Calculated properties

Calculations on the iron interstitial in 3C-silicon carbide with DD-RSH-CAM (remark: a lower state may be missing; this method missed its lab check) yield a highest stable charge state of 3 e and a lowest stable charge state of 0.00 e.